Computed values

## MoW2Zr (space group P2/m)
PBE results
shortest distance from Zr to its first shell of neighbours: 2.780 Å
longest distance from Zr to its first shell of neighbours: 2.841 Å

## ZrY2O5 (space group C2/c)
PBEsol results
shortest distance from Zr to its first shell of neighbours: 2.085 Å
longest distance from Zr to its first shell of neighbours: 2.153 Å

## ZrTiSiGe (space group Pm)
PBEsol results
shortest distance from Zr to its first shell of neighbours: 2.654 Å
longest distance from Zr to its first shell of neighbours: 2.908 Å

## Zr2As3PS12 (space group Pm)
PBE results
shortest distance from Zr to its first shell of neighbours: 2.590 Å
longest distance from Zr to its first shell of neighbours: 2.924 Å

## ZrTiO4 (space group P2/c)
PBEsol results
shortest distance from Zr to its first shell of neighbours: 2.047 Å
longest distance from Zr to its first shell of neighbours: 2.109 Å

## WZrS4 (space group P2/m)
rev-vdW-DF2 results
shortest distance from Zr to its first shell of neighbours: 2.540 Å
longest distance from Zr to its first shell of neighbours: 2.548 Å

## ZrTiH4 (space group C2/m)
PBE results
shortest distance from Zr to its first shell of neighbours: 2.036 Å
longest distance from Zr to its first shell of neighbours: 2.083 Å